Q: What does r2SCAN+U+rVV10 give for NaIn2CrCl6 (space group P21/c, No. 14)?
A: The d_NN(Cr–Cl) is 2.35 Å, the d_NN(Na–Cl) is 2.69 Å and the d_NN(In–Cl) is 3.19 Å.

Q: What does r2SCAN+rVV10 give for Cs2Pm2PuS6 (space group C2/m, No. 12)?
A: The b-axis hole effective mass is 1.7 mₑ, the m*_h,a is 2.0 mₑ and the effective mass of holes along c* is 14 mₑ.

Task: estimate the r2SCAN+rVV10 result for Cs3Rb2InBr6 (space group C2/m, No. 12).
Answer: elastic stiffness constant C44 16.3 GPa, elastic stiffness constant C55 4.7 GPa, elastic stiffness constant C66 3.3 GPa, elastic stiffness constant C15 6.0 GPa, elastic stiffness constant C25 -3.3 GPa and elastic stiffness constant C35 -3.0 GPa

Task: estimate the DFT (r2SCAN) result for YScNi10 (space group Pmmm, No. 47).
Answer: elastic stiffness constant C44 74.3 GPa, elastic stiffness constant C55 75.4 GPa and elastic stiffness constant C66 78.6 GPa

Task: estimate the DFT (r2SCAN) result for K2SnF6 (space group P-3m1).
Answer: energy separation between the two highest valence bands 0.00 eV

Q: What does r2SCAN+U give for K2FeIrO6 (space group Fm-3m, No. 225)?
A: The interband ε_2 at 3 eV is 4.2 and the interband ε_2 at 5 eV is 1.9.

Q: What does hybrid DFT (HSE06) give for Ag4MgPd3O8 (space group C2/m, No. 12)?
A: The largest sphere-integrated Pd moment magnitude is 0.57 μB.

Q: What does DFT (r2SCAN) give for HfZrFeSi2 (space group C2/m, No. 12)?
A: The formation energy is -0.78 eV/atom.